Computed values

According to r2SCAN+rVV10, o-ZrO2 (Pca2₁, polar) (biaxially strained (+3%) (101) film, monodomain state, direction 1 the long axis and direction 3 the polar axis, with P measured from fluorite) (remark: not checked against measurements; functionals disagree widely) has a piezoelectric tensor element e33 of -2.49 C m⁻².
According to PBEsol, wurtzite GaN with Ge on 6.25% of the cation sites and compensating vacancies on 2.08% of the cation sites (stress-free, one quasi-random Ga44Ge3N48 cell, single domain) (remark: not checked against measurements) has a piezoelectric tensor element e33 of 0.77 C m⁻², a piezoelectric tensor element e31 of -0.41 C m⁻², a piezoelectric tensor element e15 of -0.30 C m⁻² and an effective e31 of a clamped film of -0.60 C m⁻².
According to r2SCAN, Ca-Zr co-doped wurtzite GaN with 8.33% Ca and 8.33% Zr on the cation sites ((0001) film, +2% biaxial strain, one Ga40Ca4Zr4N48 SQS, single-domain) (remark: not checked against measurements) has a piezoelectric tensor element e33 of 1.45 C m⁻², a piezoelectric tensor element e31 of -0.26 C m⁻², a piezoelectric tensor element e15 of -0.18 C m⁻² and an effective e31 of a clamped film of -0.80 C m⁻².
At the PBEsol level, wurtzite AlN with Mg on 25% of the cation sites and Zr on 25% of the cation sites, with the dopants filling adjacent basal planes in turn (stress-free, Al24Mg12Zr12N48 cell, single domain) (remark: not checked against measurements) shows a piezoelectric tensor element e33 of 1.62 C m⁻², a piezoelectric tensor element e31 of -0.53 C m⁻², a piezoelectric tensor element e15 of -0.46 C m⁻² and an effective e31 of a clamped film of -1.40 C m⁻².
According to LDA, Y,Ti-codoped polar orthorhombic (Pca2_1) ZrO2 with Y on 6.25% and Ti on 3.12% of the cation sites and compensating vacancies on 1.56% of the O sites (at zero stress, single quasirandom Zr29Y2TiO63 supercell without domain walls, tensor axes: 1 long axis, 3 along P (P = 0 in fluorite)) (remark: not checked against measurements; functionals disagree widely) has a piezoelectric tensor element e33 of -1.52 C m⁻².
At the r2SCAN level, Ca-Sn co-doped wurtzite GaN with 25% Ca and 25% Sn on the cation sites (zero stress, one Ga24Ca12Sn12N48 special quasirandom structure (SQS), single-domain) (remark: not checked against measurements; the gap is narrow, which makes responses unsure) shows a piezoelectric tensor element e33 of 1.19 C m⁻², a piezoelectric tensor element e31 of -0.48 C m⁻², a piezoelectric tensor element e15 of -0.31 C m⁻² and an effective e31 of a clamped film of -1.01 C m⁻².
According to r2SCAN+rVV10, B-doped wurtzite Al0.67Sc0.33N with B on 16.7% of cation sites ((0001) film, +2% biaxial strain, one Al24Sc16B8N48 SQS, single-domain) (remark: not checked against measurements) has a piezoelectric tensor element e33 of 2.92 C m⁻², a piezoelectric tensor element e31 of -0.48 C m⁻², a piezoelectric tensor element e15 of -0.20 C m⁻² and an effective e31 of a clamped film of -2.49 C m⁻².
According to PBEsol, Ga-doped wurtzite Al0.75Sc0.25N with Ga on 8.33% of cation sites ((0001) film, 0% biaxial strain, one Al32Sc12Ga4N48 SQS, single-domain) (remark: not checked against measurements) has a piezoelectric tensor element e33 of 2.21 C m⁻², a piezoelectric tensor element e31 of -0.71 C m⁻², a piezoelectric tensor element e15 of -0.29 C m⁻² and an effective e31 of a clamped film of -1.91 C m⁻².
At the LDA level, polar orthorhombic (Pca21) HfO2 with Sc on 6.25% of the cation sites and compensating vacancies on 1.56% of the O sites ((111) film at +3% biaxial strain, one quasi-random Hf30Sc2O63 cell, single domain, axis 1 the long one and 3 along the polarization as counted from fluorite) (remark: not checked against measurements; functionals disagree widely) shows a piezoelectric tensor element e33 of -1.46 C m⁻².
According to r2SCAN+rVV10, vacancy-compensated Be-doped Pca2₁ ZrO2, Be on 3.12% of cation sites and vacancies on 1.56% of O sites (single-domain (111) epitaxial film at +2% in-plane biaxial strain, single Zr31BeO63 SQS, 1 ∥ long axis, 3 ∥ polarization defined relative to the fluorite phase) (remark: not checked against measurements) has a piezoelectric tensor element e33 of -2.01 C m⁻², a piezoelectric tensor element e31 of -2.30 C m⁻², a piezoelectric tensor element e32 of -2.15 C m⁻², a piezoelectric tensor element e15 of -0.13 C m⁻² and a piezoelectric tensor element e24 of 0.77 C m⁻².
According to PBEsol, Sc-doped wurtzite AlN with Sc on 33.3% of cation sites ((0001) film, +2% biaxial strain, one Al32Sc16N48 SQS, single-domain) (remark: not checked against measurements) has a piezoelectric tensor element e33 of 3.61 C m⁻², a piezoelectric tensor element e31 of -0.79 C m⁻², a piezoelectric tensor element e15 of -0.13 C m⁻² and an effective e31 of a clamped film of -4.28 C m⁻².
According to LDA, O-deficient orthorhombic Pca2_1 ZrO2 with uncompensated vacancies on 3.12% of the O sites (Zr32O62 cell, single-domain (111) film at 0% equibiaxial strain, index 1 for the long axis and 3 for the direction of polarization with respect to fluorite) (remark: not checked against measurements) has a piezoelectric tensor element e33 of -2.17 C m⁻², a piezoelectric tensor element e31 of -1.09 C m⁻², a piezoelectric tensor element e32 of -1.66 C m⁻², a piezoelectric tensor element e15 of -0.17 C m⁻² and a piezoelectric tensor element e24 of 0.76 C m⁻².
At the PBEsol level, Lu-doped wurtzite GaN with Lu on 33.3% of cation sites ((0001) film, -1% biaxial strain, one Ga32Lu16N48 SQS, single-domain) (remark: not checked against measurements) shows a piezoelectric tensor element e33 of 1.40 C m⁻², a piezoelectric tensor element e31 of -0.57 C m⁻², a piezoelectric tensor element e15 of -0.34 C m⁻² and an effective e31 of a clamped film of -1.29 C m⁻².
At the HSE06 level, vacancy-compensated Lu-doped Pca2₁ Hf0.5Zr0.5O2, Lu on 6.25% of cation sites and vacancies on 1.56% of O sites (at zero stress, single quasirandom Hf15Zr15Lu2O63 supercell without domain walls, tensor axes: 1 long axis, 3 along P (P = 0 in fluorite)) (remark: not checked against measurements) shows a piezoelectric tensor element e33 of -1.15 C m⁻², a piezoelectric tensor element e31 of -1.57 C m⁻², a piezoelectric tensor element e32 of -1.43 C m⁻², a piezoelectric tensor element e15 of -0.25 C m⁻² and a piezoelectric tensor element e24 of 0.57 C m⁻².
At the r2SCAN+rVV10 level, Ti,C-codoped wurtzite Al0.67Sc0.33N with 4.17% of the cation sites occupied by Ti and 4.17% of the anion sites by C (zero stress, one Al30Sc16Ti2C2N46 special quasirandom structure (SQS), single-domain) (remark: not checked against measurements) shows a piezoelectric tensor element e33 of 2.70 C m⁻², a piezoelectric tensor element e31 of -0.74 C m⁻², a piezoelectric tensor element e15 of -0.21 C m⁻² and an effective e31 of a clamped film of -2.56 C m⁻².
At the r2SCAN+rVV10 level, wurtzite Al0.75Sc0.25N with Gd on 4.17% of the cation sites (stress-free, one quasi-random Al34Sc12Gd2N48 cell, single domain) (remark: not checked against measurements) shows a piezoelectric tensor element e33 of 2.19 C m⁻², a piezoelectric tensor element e31 of -0.71 C m⁻², a piezoelectric tensor element e15 of -0.31 C m⁻² and an effective e31 of a clamped film of -1.85 C m⁻².
According to r2SCAN+rVV10, polar orthorhombic (Pca21) ZrO2 with Mg on 6.25% of the cation sites and compensating vacancies on 3.12% of the O sites ((001) film at 0% biaxial strain, one quasi-random Zr30Mg2O62 cell, single domain, axis 1 the long one and 3 along the polarization as counted from fluorite) (remark: not checked against measurements; the polar phase is strongly distorted) has a piezoelectric tensor element e33 of -0.32 C m⁻², a piezoelectric tensor element e31 of 1.92 C m⁻², a piezoelectric tensor element e32 of -1.53 C m⁻², a piezoelectric tensor element e15 of 0.20 C m⁻² and a piezoelectric tensor element e24 of 1.03 C m⁻².
At the HSE06 level, Sr-Hf co-doped wurtzite AlN with 25% Sr and 25% Hf on the cation sites (zero stress, one Al24Sr12Hf12N48 special quasirandom structure (SQS), single-domain) (remark: not checked against measurements) shows a piezoelectric tensor element e33 of 1.66 C m⁻², a piezoelectric tensor element e31 of -0.41 C m⁻², a piezoelectric tensor element e15 of -0.29 C m⁻² and an effective e31 of a clamped film of -1.46 C m⁻².
At the HSE06 level, Ge-doped, O-deficient polar orthorhombic Pca2_1 ZrO2 with Ge on 6.25% of cation sites and uncompensated vacancies on 3.12% of O sites (at zero stress, single quasirandom Zr30Ge2O62 supercell without domain walls, tensor axes: 1 long axis, 3 along P (P = 0 in fluorite)) (remark: not checked against measurements; functionals disagree widely) shows a piezoelectric tensor element e33 of -1.34 C m⁻².
According to PBEsol, Mg-Ti co-doped wurtzite GaN with 8.33% Mg and 8.33% Ti on the cation sites ((0001) film, +2% biaxial strain, one Ga40Mg4Ti4N48 SQS, single-domain) (remark: not checked against measurements) has a piezoelectric tensor element e33 of 1.33 C m⁻², a piezoelectric tensor element e31 of -0.24 C m⁻², a piezoelectric tensor element e15 of -0.15 C m⁻² and an effective e31 of a clamped film of -0.67 C m⁻².
At the r2SCAN level, polar orthorhombic (Pca21) ZrO2 with N on 3.12% of the anion sites and H on 3.12% of the anion sites (at zero stress, Zr32O60N2H2 supercell without domain walls, tensor axes: 1 long axis, 3 along P (P = 0 in fluorite)) (remark: not checked against measurements) shows a piezoelectric tensor element e33 of -1.05 C m⁻², a piezoelectric tensor element e31 of -1.72 C m⁻², a piezoelectric tensor element e32 of -1.74 C m⁻², a piezoelectric tensor element e15 of -0.26 C m⁻² and a piezoelectric tensor element e24 of 0.66 C m⁻².
According to r2SCAN, In-doped wurtzite AlN with In on 16.7% of cation sites ((0001) film, -1% biaxial strain, one Al40In8N48 SQS, single-domain) (remark: not checked against measurements) has a piezoelectric tensor element e33 of 1.16 C m⁻², a piezoelectric tensor element e31 of -0.64 C m⁻², a piezoelectric tensor element e15 of -0.41 C m⁻² and an effective e31 of a clamped film of -0.96 C m⁻².
According to r2SCAN+rVV10, Gd-doped wurtzite GaN with Gd on 33.3% of cation sites ((0001) film, +1% biaxial strain, one Ga32Gd16N48 SQS, single-domain) (remark: not checked against measurements) has a piezoelectric tensor element e33 of 1.78 C m⁻², a piezoelectric tensor element e31 of -0.63 C m⁻², a piezoelectric tensor element e15 of -0.31 C m⁻² and an effective e31 of a clamped film of -1.54 C m⁻².
At the r2SCAN+rVV10 level, Be-Si co-doped wurtzite AlN with 25% Be and 25% Si on the cation sites (zero stress, one Al24Be12Si12N48 special quasirandom structure (SQS), single-domain) (remark: not checked against measurements) shows a piezoelectric tensor element e33 of 1.09 C m⁻², a piezoelectric tensor element e31 of -0.33 C m⁻², a piezoelectric tensor element e15 of -0.15 C m⁻² and an effective e31 of a clamped film of -0.60 C m⁻².